With r2SCAN meta-GGA, we obtain for a neutral Al vacancy (site 3 of 3) in Ba2GaAl4Si3 [P-4m2] (40-atom cell, from the pure elements) (remark: doubtful) an energy of formation of 0.6 eV. Calculations on a neutral Ni-on-Cu antisite in NiAgCu2 [P4/mmm] (32-atom cell, from the pure elements) with r2SCAN meta-GGA yield an energy of formation of 0.3 eV. With rev-vdW-DF2, we obtain for a neutral sulfur-on-tellurium antisite defect (site 1 of 3) in Mo3WS2Te6 [Pmm2] (relative to the pure elements, supercell of 24 atoms) an energy of formation of -1.2 eV. Calculations on a neutral Pt-on-Si antisite (5-fold site) in La2Pt4GeSi3 [P-4m2] (30-atom cell, from the pure elements) with optB88-vdW (remark: doubtful: it includes the strain energy of another functional's geometry) yield an energy of formation of 1.1 eV. Calculations on neutral carbon at an interstitial site in Zn8Ni4Y [C2/m] (relative to the pure elements, supercell of 26 atoms) with DFT (PBEsol) yield an energy of formation of 2.2 eV. Calculations on a neutral native sulfur interstitial in PtHf3S4Te4 [P2/m] (relative to the pure elements, supercell of 24 atoms) with r²SCAN+SOC (remark: doubtful: it includes the strain energy of another functional's geometry) yield an energy of formation of 0.4 eV. With SG4, we obtain for a neutral Si vacancy in Ni9SiSb2 [P4/mmm] (48-atom cell, from the pure elements) (remark: doubtful: it includes the strain energy of another functional's geometry) an energy of formation of 3.5 eV. With r²SCAN+SOC, we obtain for neutral hydrogen at an interstitial site in Ni3CoGe2Si2 [Amm2] (relative to the pure elements, supercell of 32 atoms) (remark: doubtful: it includes the strain energy of another functional's geometry) an energy of formation of 0.8 eV. Calculations on a neutral gold-on-tin antisite defect (site 4 of 4) in Sn8Cu5Au3 [P-3m1] (relative to the pure elements, supercell of 48 atoms) with HSE06 hybrid DFT (remark: doubtful: it includes the strain energy of another functional's geometry) yield an energy of formation of 0.2 eV. Calculations on a neutral tellurium monovacancy (site 3 of 3) in Pb7SeTe6 [I4/mmm] (relative to the pure elements, supercell of 28 atoms) with r²SCAN+rVV10 yield an energy of formation of 2.1 eV. Calculations on a neutral gallium-on-phosphorus antisite defect (site 2 of 3) in Ga5InP6 [P-4m2] (relative to the pure elements, supercell of 24 atoms) with HSE06 hybrid DFT (remark: doubtful: it includes the strain energy of another functional's geometry) yield an energy of formation of 2.5 eV. Calculations on a neutral tellurium monovacancy (site 1 of 3) in SnGe4S2Te3 [Cm] (relative to the pure elements, supercell of 30 atoms) with HSE06 hybrid DFT (remark: doubtful: it includes the strain energy of another functional's geometry) yield an energy of formation of 1.6 eV. Calculations on a neutral iron-on-palladium antisite defect (site 3 of 3) in Pd3Fe [I4/mmm] (supercell of 32 atoms, under palladium-rich conditions) with MACE-MPA-0 (machine-learned potential) yield an energy of formation of 0.5 eV. With DFT (PBEsol), we obtain for a neutral iron-on-cobalt antisite defect in Al2CoFe4 [R-3m] (relative to the pure elements, supercell of 28 atoms) (remark: doubtful) an energy of formation of 0.4 eV. Calculations on a neutral nitrogen monovacancy (site 5 of 5) in ordered Sc0.875In0.125N [Pmmm] (relative to the pure elements, supercell of 32 atoms) with HSE06 hybrid DFT (remark: doubtful: it includes the strain energy of another functional's geometry) yield an energy of formation of 2.6 eV. Calculations on a neutral Pt-on-Mg antisite in MgHfPtPd [F-43m] (32-atom cell, from the pure elements) with HSE06 hybrid DFT (remark: doubtful: it includes the strain energy of another functional's geometry) yield an energy of formation of 0.0 eV.